Calculations on a Zn atom (neighbours O at 1.97, 1.98 and 2.00 Å; H at 1.68 Å; nearest metal Ga at 3.12 Å; 1.68 Å from the defect) at an O vacancy holding one H (charge +1; as H on metal; the missing O was bonded to 1 Ga and 3 Zn; nearest metals Zn at 1.7 Å, Zn at 2.1 Å, Zn at 2.2 Å, Ga at 3.0 Å and Zn at 3.4 Å) in amorphous Ga-Zn oxide (Ga:Zn = 1:5) with DFT (r2SCAN) (remark: not checked against measurements; a learned potential made the glass; without the cell's charged background, about 0.2 eV higher per unit of positive charge; with the core hole its sign may differ) yield an initial-state contribution to the Zn 1s binding energy shift from the average over Zn atoms in the defect-free film of 0.48 eV and an initial-state contribution to the Zn 1s binding energy shift, referenced to the same atom with no defect present of 0.46 eV.
With DFT (r2SCAN), we obtain for a Zn atom (bonded to 4 O; 3.93 Å from the defect) at an O vacancy holding one H (charge +1; as H on metal; the missing O was bonded to 2 In and 2 Zn; nearest metals Zn at 2.0 Å, In at 2.1 Å, Zn at 2.1 Å, In at 2.5 Å and Zn at 2.9 Å) in amorphous In-Zn-O with In:Zn = 1:2 (remark: not checked against measurements; a learned potential made the glass; without the cell's charged background, about 0.2 eV higher per unit of positive charge; with the core hole its sign may differ) an initial-state contribution to the Zn 1s binding energy shift from the average over Zn atoms in the defect-free film of 0.06 eV and an initial-state contribution to the Zn 1s binding energy shift, referenced to the same atom with no defect present of -0.08 eV.
With DFT (r2SCAN), we obtain for a Zn atom (bonded to 5 O; to 4 O without the defect; 2.58 Å from the defect) at interstitial H (charge -1; as a hydroxyl; nearest metals Ga at 2.5 Å, Zn at 2.6 Å, Zn at 2.8 Å, Zn at 2.8 Å and Ga at 3.1 Å) in amorphous Ga-Zn-O with Ga:Zn = 1:1 (remark: not checked against measurements; a learned potential made the glass; metals trap two of the electrons; includes a lasting rearrangement of the glass; without the cell's charged background, about 0.2 eV higher per unit of positive charge; with the core hole its sign may differ) an initial-state contribution to the Zn 1s binding energy shift from the average over Zn atoms in the defect-free film of 0.36 eV and an initial-state contribution to the Zn 1s binding energy shift, referenced to the same atom with no defect present of -0.70 eV.
With DFT (r2SCAN), we obtain for a Zn atom (bonded to 4 O; 3.80 Å from the defect) at interstitial H (charge -1; as a hydroxyl; nearest metals Zn at 2.2 Å, Zn at 2.4 Å, Ga at 2.4 Å, Zn at 2.7 Å and Zn at 2.8 Å) in amorphous In-Ga-Zn-O (In:Ga:Zn = 1:3:6) (remark: not checked against measurements; a learned potential made the glass; metals trap two of the electrons, and in HSE06 such forms are almost never as stable as charge +1; includes a lasting rearrangement of the glass; without the cell's charged background, about 0.2 eV higher per unit of positive charge; with the core hole its sign may differ) an initial-state contribution to the Zn 1s binding energy shift from the average over Zn atoms in the defect-free film of 0.25 eV and an initial-state contribution to the Zn 1s binding energy shift, referenced to the same atom with no defect present of -0.01 eV.